Gd2GeO5 (space group P21/c, No. 14) by DFT-r2SCAN -> formation energy -3.09 eV per atom
Pb2Sb2S5 (space group Pnma, No. 62) by HSE06+D3 -> formation energy -0.44 eV per atom
K2MoF6 (space group P-3m1) by r2SCAN+U -> formation energy -2.99 eV per atom
Ti4C3O (space group R-3m) by DFT-r2SCAN -> formation energy -1.47 eV per atom
InGeSe3 (space group P-31m, No. 162) by DFT-r2SCAN -> formation energy -0.52 eV per atom
Mg2ZrO4 (space group P4122, No. 91) by r2SCANh -> formation energy -3.26 eV per atom
Cu3TiTe4 (space group P-43m, No. 215) by DFT-r2SCAN -> formation energy -0.40 eV per atom
SrLa3MgAlO8 (space group Amm2) by DFT-HSE06 -> formation energy -3.27 eV per atom
MgTi3Co4 (space group Im-3m, No. 229) by DFT-r2SCAN -> formation energy -0.27 eV per atom
SrV2O6 (space group Pnma, No. 62) by DFT-r2SCAN -> formation energy -2.82 eV per atom
Pt9In2Pb (space group P4/mmm, No. 123) by DFT-r2SCAN -> formation energy -0.34 eV per atom
TbSbO4 (space group P-1, No. 2) by DFT-HSE06 -> formation energy -2.46 eV per atom
BiCoTeO6 (space group P-31c, No. 163) by DFT-r2SCAN -> formation energy -1.29 eV per atom
Ac2HgO2 (space group I4/mmm, No. 139) by DFT-r2SCAN -> formation energy -2.62 eV per atom
SrPtCd (space group Pnma) by DFT-r2SCAN -> formation energy -0.75 eV per atom
CaCu2O2 (space group I41/amd, No. 141) by PBE0 -> formation energy -1.47 eV per atom
AgCu2(O2)(SO4)2 (space group P-1, No. 2) by r2SCAN+U -> formation energy -1.06 eV per atom
ZrSn2 (space group Fddd) by vdW-DF-cx -> formation energy -0.50 eV per atom
HgTi3N2 (space group P63/mmc, No. 194) by DFT-r2SCAN -> formation energy -1.40 eV per atom
Mn3Fe4(PO4)6 (space group P-1, No. 2) by r2SCAN+U -> formation energy -2.30 eV per atom
Sr4Nb2O9 (space group P-3c1, No. 165) by DFT-r2SCAN -> formation energy -3.15 eV per atom
Zr2Al4C5 (space group R-3m) by DFT-r2SCAN -> formation energy -0.51 eV per atom
In3GeO6 (space group Cmc21, No. 36) by DFT-r2SCAN -> formation energy -1.67 eV per atom
Al3BP4 (space group P-43m, No. 215) by DFT-r2SCAN -> formation energy -0.51 eV per atom
NaPTeO5 (space group P-1, No. 2) by DFT-r2SCAN -> formation energy -1.94 eV per atom
Heusler YAu2In by DFT-r2SCAN -> formation energy -0.78 eV per atom
Ti3Ni13 (space group P-6m2, No. 187) by DFT-r2SCAN -> formation energy -0.31 eV per atom
CaAu4Al2 (space group I4/mmm, No. 139) by DFT-r2SCAN -> formation energy -0.59 eV per atom
CsCl-type LaIn by DFT-r2SCAN -> formation energy -0.64 eV per atom
Ca3Al2O6 (space group R3c, No. 161) by DFT-r2SCAN -> formation energy -3.25 eV per atom; vs measured: Ca3Al2O6 (Pa-3): formation enthalpy = -3556.4 kJ/mol (298 K)
TiSe3 (space group P21/m, No. 11) by rev-vdW-DF2 -> formation energy -0.86 eV per atom
BiClF8 (space group P-1, No. 2) by HSE06+D3 -> formation energy -1.35 eV per atom